Simulation summary

- IrAl (Pm-3m), interstitial Cl: RPBE + defect scattering theory (remark: not checked against measurements; may not be converged with the cell's size; spin-orbit coupling would change it) residual resistivity increase per at.% of defects, dilute limit 29.1 μΩ cm per at.%
- pseudomorphic Pd/Ir(110): r2SCAN+rVV10 in-plane biaxial strain relative to the film's own bulk fcc (110) (positive = tensile) -1.5 %
- amorphous SiO2 surface with an OH density of 4.1 nm⁻², reaction [C4H7O2]* + Ru(tmm)(CO)3 → [C4H7O2]Ru(tmm)(CO)2* + CO (Ru(tmm)(CO)3 = tricarbonyl(trimethylenemethane)ruthenium) at a full inhibitor layer of butanoic acid (bound by nPrCOOH + OH* → C4H7O2* + H2O; 3.4 per nm²), less one molecule per cell,, 1.45 nm² surface unit cell: HSE06-D3(BJ)//r2SCAN+rVV10 (remark: not checked against measurements; one patch of a glass that a learned potential made; the separated products may be too high; the slab has a lower form) net reaction energy with reactants and products at infinite separation 0.93 eV
- an isolated pair of neutral Be and Fe atoms, lowest electronic state found, relative to the separate atoms: scalar-relativistic LDA (remark: not checked against measurements) pair interaction energy at an interatomic distance of 1.4 Å 0.247 eV, pair interaction energy at an interatomic distance of 1.5 Å -0.718 eV, pair interaction energy at an interatomic distance of 1.6 Å -1.281 eV, pair interaction energy at an interatomic distance of 1.8 Å -1.497 eV, pair interaction energy at an interatomic distance of 2 Å -1.754 eV
- single tin adatom on suspended monolayer PtSe2 (1T polytype) without defects, at its most stable site: r2SCAN+rVV10 out-of-plane distance from the centre plane of the sheet 0.83 Å, q_Bader(Sn) 1.30 e, Hirshfeld atomic spin moment, Sn 0.00 μB, spin moment of the whole cell (N↑ − N↓) 0 μB, shortest Sn–Pt interatomic distance 2.47 Å, shortest Sn–Se interatomic distance 2.54 Å
- NH2 adsorbed on Ir(111), 1.03 nm² surface supercell: rev-vdW-DF2 work function Φ at 1.0 nm⁻² 5.16 eV, layer-averaged Bader charge of the adsorbates at a surface density of 1.0 nm⁻² -0.20 e, work function Φ at 3.9 nm⁻² 3.71 eV, layer-averaged Bader charge of the adsorbates at a surface density of 3.9 nm⁻² -0.24 e, work function Φ at 5.8 nm⁻² 3.11 eV, layer-averaged Bader charge of the adsorbates at a surface density of 5.8 nm⁻² -0.29 e
- SiH3N(CH3)2 on Si-terminated TaSi2(10-12): optB88-vdW//rev-vdW-DF2 (remark: the same calculation in rev-vdW-DF2 missed its lab check on binding energies; some starts fell apart, so it may be short-lived) harmonic-oscillator adsorption free energy at 10 Pa, 200 °C -0.01 eV, harmonic-oscillator adsorption free energy at 10 Pa, 300 °C 0.29 eV, harmonic-oscillator adsorption free energy at 10 Pa, 400 °C 0.59 eV
- cubic O3Y2, O interstitial neighboring an O interstitial (O_{i}–O_{i}), lowest-energy structure taken separately for each charge: HSE06 (remark: not checked against measurements) relaxation volume in charge state -2 with the Fermi level at the valence band maximum 18.4 Å^3, charge-state -2 relaxation volume, Fermi level pinned to the conduction band edge 9.2 Å^3, minimum dE_f/dε over defect orientations for biaxial tensile strain in the (001) plane, q = -2, EF at the VBM -211 meV/%, (dE_f/dε_∥)_max over orientations, (001) biaxial strain, tension positive, q = -2, EF = E_VBM -148 meV/%, minimum ∂E_form/∂ε over orientations, uniaxial tension along [110] with lateral relaxation, charge state -2, Fermi level at Ev -133 meV/%, strain coefficient of the formation energy (tension positive) for uniaxial loading along [110] with free lateral relaxation, most positive over orientations, charge -2, Fermi level at EV -37 meV/%
- gas-phase dissociative electron attachment e⁻ + HfCp2H2 → HfCp2H⁻ + H: B2GP-PLYP-D3(BJ)//ωB97X-D3(BJ) (remark: not checked against measurements; a ground state's spin is unsure) thermochemical reaction threshold ΔE(0 K) 2.95 eV
- amorphous oxide with a metal composition of In:Ga:Zn = 1:3:6, O atom (bonded to 2 Ga and 1 Zn; 2.86 Å from the defect) at an O vacancy holding two H (charge +2; as one H on metal and a hydroxyl; the missing O was bonded to 1 Ga and 3 Zn; nearest metals Ga at 1.7 Å, Zn at 2.0 Å, Zn at 2.1 Å, Zn at 2.4 Å and Ga at 3.3 Å): r2SCAN (remark: such values missed their lab check; a learned potential made the glass; includes a lasting rearrangement of the glass) C_Q(¹⁷O) 5.00 MHz, quadrupolar asymmetry parameter ηQ 0.45
- OH-terminated amorphous HfO2 (6.7 OH nm⁻²), surface Hf atom (bonded to 7 O, and to O of the adsorbate; 3.7 Å below the adsorbate-free surface's top heavy atom) beside reacted HCOOH (split into CHO2 (on Hf) and H (on O)), coverage = 0.84/nm2: r2SCAN on r2SCAN+rVV10 geometries (remark: one small patch, and a learned potential made the glass; other products may be lower) ground-state q_Bader(Hf) 2.66 e, Bader atomic charge q(Hf) in the core-hole final state, hole charge counted 2.80 e
- corundum (Al2O3), Cu substituting for Al (Cu_{Al}), neutral defect with 2 unpaired electrons: PBEsol minimum principal value of the onsite force-constant tensor Φii of the copper atom 18.1 eV/Å², on-site force constant of Cu along the intermediate principal axis 21.2 eV/Å², largest eigenvalue of the on-site force-constant matrix of Cu 21.2 eV/Å²
- amorphous SiO2 on β-Ga2O3(010), O atom (bonded to 2 Si at 1.60 Å with an angle of 128°; 6.1 Å into the amorphous SiO2 from the interface) in a stack: HSE06 ΔSCF (remark: atoms' shifts narrowly missed their lab check; one small model of the interface; includes this model's interface dipole) O 1s core-level shift (CLS) referenced to the mean binding energy within the β-phase Ga2O3 1.19 eV
- a-Si3N4 slab terminated by NH2 (4.3 nm⁻²) and NH (4.3 nm⁻²), reaction N-H* + Ru(EtCp)2 → N-Ru(EtCp)* + EtCpH (Ru(EtCp)2 = bis(ethylcyclopentadienyl)ruthenium) at a full inhibitor layer of butylamine (bound by BuNH2 → C4H11N*; 1.7 per nm²), A = 1.16 nm², P = 10 Pa: transition-state theory on optB88-vdW//r2SCAN+rVV10 (remark: not checked against measurements; an unconfirmed saddle; its edge-sharing tetrahedra may be unusually reactive; one patch of a glass that a learned potential made; the slab has a lower form; with estimated vibrations) log10 of the net rate per site in s⁻¹ at 150 °C, for this reaction in the absence of competing ones -15.7, log10 of the net rate per site in s⁻¹ at 250 °C, for this reaction in the absence of competing ones -11.6, log10 of the net rate per site in s⁻¹ at 350 °C, for this reaction in the absence of competing ones -9.8
- F-43m phase of SiGe with P-for-Ge substitution at 6.25% of the Ge positions (doping level 1.5×10²¹ cm⁻³), periodically doped ordered alloy, neutral impurities, r2SCAN cell parameters from before doping, excluding SOC: HSE06 on r2SCAN geometries (remark: this method missed its lab check) calculated doping-induced band gap change between the host-like band edges -0.025 eV
- RhSi (P213): PBEsol on rescaled r2SCAN geometries (remark: not checked against measurements) ballistic conductance per cross-sectional area of the bulk crystal for [1-21] transport at 300 K 0.101 ×10¹⁵ S/m²
- dissociation of adsorbed C2H5 into adsorbed CH3CH and H on the Al/Rh-terminated RhAl(110) surface: harmonic transition-state theory on optB88-vdW//rev-vdW-DF2 (remark: the same calculation in rev-vdW-DF2 missed its lab check on barriers) base-10 logarithm of the forward reaction rate constant in s⁻¹ at 200 °C 6.5, base-10 logarithm of the forward reaction rate constant in s⁻¹ at 300 °C 7.6, base-10 logarithm of the forward reaction rate constant in s⁻¹ at 400 °C 8.3, log10 of the reverse rate constant in s⁻¹ at 300 °C, per site at unit coverages 9.0
- AlN(10-10), with one OH on each top Al and one H on each top N, after adsorbing 4.3 HCl per nm², removal of one surface atom as NH3(g), surface unit cell of 0.93 nm²: RPBE//r2SCAN+rVV10 (remark: not checked against measurements; a rebuilt layer, which a real surface needn't reach; an upper bound; the starting surface has a lower form) E_rem, lowest value among the sites found, any ligands sourced from the surface 1.57 eV
- tetragonal HfO2:Lu,Ta (P42/nmc, 6.25% Lu and 6.25% Ta relative to all cations), 0 GPa, Hf28Lu2Ta2O64 quasirandom supercell, single configuration: r2SCAN+rVV10 (remark: not checked against measurements; the tetragonal cell is distorted, and is tetragonal only on average) shortest pseudocubic lattice parameter 5.063 Å, middle pseudocubic lattice parameter 5.065 Å, longest pseudocubic lattice parameter 5.182 Å
- diamond cubic Si (Fd-3m), interstitial Mn, with the pure elements as reservoirs: rev-vdW-DF2 with HSE06 band edges (remark: a lower state may be missing; not checked against measurements) defect formation energy E^f for a mid-gap Fermi level 1.61 eV, most stable charge state with the Fermi level at midgap 0.00 e
- adsorbate-free Mo(110), Si atom (in SiH3; bonded to 3 H, and to 3 Mo of the surface) of the adsorbed product of the step SiH4 → SiH3* + H*, coverage = 0.89/nm2: r2SCAN ΔSCF on r2SCAN+rVV10 geometries (remark: not checked against measurements; the product may have lower forms) Si 2p3/2 binding energy shift relative to Si bonded to 4 H in gas-phase SiH4, with the work function of the adsorbate-free surface added -2.77 eV, silicon 2p3/2 chemical shift (initial-state part, relative to silicon bonded to 4 H in SiH4 vapour, after adding the work function of the surface without adsorbates) 1.00 eV, Si 2p3/2 binding-energy shift due to final-state effects, relative to silicon bonded to 4 hydrogen atoms in gaseous SiH4, after adding the work function of the surface without adsorbates -3.77 eV
- substitutional Co–S vacancy complex, with Co at the Mo site, in freestanding monolayer 2H-MoS2: r2SCAN+rVV10 (remark: not checked against measurements) binding energy (neutral pair from neutral constituents, isolated defects minus complex) 1.92 eV
- deprotonation of [Pt(NH3)(H2O)3]²⁺ in water to give [Pt(NH3)(OH)(H2O)2]⁺ and H⁺: ωB97M-V/SMD//B3LYP-D4 with no outer waters and a literature proton hydration energy (remark: this method missed its lab check; the method's mean absolute error on like measurements is 4.1 log units) pKa (25 °C) -1.6, standard Gibbs free energy of reaction at 25 °C -8.9 kJ mol⁻¹
- aqueous equilibrium [Cu(NH3)2]⁺ + NH3 + H2O ⇌ [Cu(NH3)3(H2O)]⁺: r2SCAN-D4/SMD//B3LYP-D4 with 12 explicit outer waters (remark: the same calculation in ωB97M-V/SMD missed its lab check; the method's mean absolute error on like measurements is 1.9 log units) log K for binding at 25 °C 0.1